Simulation summary

Al(CH3CH(CH2)CH3)2* on Al-terminated NiAl(100) was studied in rev-vdW-DF2 (remark: some starts fell apart, so it may be short-lived), where its shortest adsorbate-surface Al-Al bond length equals 2.71 Å, its minimum bond length from adsorbed-species carbon to surface aluminum equals 2.13 Å, its d_max(Al-C) within the adsorbate equals 2.43 Å and its d_max(C-C) within the adsorbate equals 1.54 Å.

Within rev-vdW-DF2, AlCl3 on γ-TiAl(110), Al-terminated, precovered with Cl (8.8 nm⁻²) (1.37 nm² surface supercell) (remark: the surface itself rearranges; the layer rearranges into a higher form than its reference, and a lower one may exist; an adsorbed state may be short-lived; the layer has a lower arrangement that the search missed; the search may have missed a lower arrangement of the layer; may include a further rebuilding of the surface; the layer is metastable) is found to have a shortest adsorbate-surface Al-Al bond length of 2.68 Å, a minimum bond length from adsorbed-species aluminum to surface titanium of 2.73 Å, a minimum bond length from adsorbed-species chlorine to surface aluminum of 2.38 Å and a d_max(Al-Cl) within the adsorbate of 2.32 Å.